First-principles data

In4NAs3 (space group No. 156), at 1.5 GPa | AM05 | atomic volume 24.4 Å^3/atom
InGaAl4P2Bi4 (space group Cm) | rev-vdW-DF2 | atomic volume 29.5 Å^3/atom
VCrNi8 (space group No. 83), +2.4% biaxial strain in the (001) plane | SevenNet-0 (machine-learned potential) | atomic volume 11.0 Å^3/atom
Pb2SnSe2Te (space group No. 164) | SevenNet-0 (machine-learned potential) | atomic volume 31.0 Å^3/atom
3R-molybdenum(IV) selenide | PET-MAD-S 1.6+D3(BJ) (machine-learned potential) | atomic volume 20.5 Å^3/atom
WF5 (space group C2/c), +2.4% biaxial strain in the (001) plane | optB88-vdW | atomic volume 13.2 Å^3/atom
CaMg3C8 (space group Immm) | DFT (r2SCAN) | atomic volume 13.9 Å^3/atom
Pt5Pd (space group No. 65) | DFT-LDA | atomic volume 14.7 Å^3/atom
La2PdTe (space group No. 166) | PET-OMat-S (machine-learned potential) | atomic volume 31.5 Å^3/atom
TaReMoP3 (space group No. 8) | DFT (PBEsol) | atomic volume 14.4 Å^3/atom
ordered ZnTe0.5Se0.5 (space group No. 8), +0.8% biaxial strain in the (001) plane | Stillinger-Weber (force field) | atomic volume 33.3 Å^3/atom
In3Al2P4Sb (space group R3m), +3% biaxial strain in the (0001) plane | PET-OMAD-S (machine-learned potential) | atomic volume 25.9 Å^3/atom